compound & system & method & remark & Zn 2p3/2 core-level binding energy (CLBE, from the surface's pre-adsorption vacuum level, aligned to one measured peak) [eV] \\
\hline
wurtzite ZnO(10$\bar{1}$0) fluorinated to 11.9 F/nm² & surface Zn atom (bonded to 2 F and O, and to F of the adsorbate; 1.1 Å below the adsorbate-free surface's top heavy atom) beside reacted F2 (split into 2 × F (on Zn)), adsorbate coverage of 0.75 per nm² & r²SCAN ΔSCF on r²SCAN+rVV10 geometries & its lab check passed, but had no case like this; the surface is metastable, as it has a lower form; its calibration, in a metal, may not carry over; other products may be lower & 1028.97 \\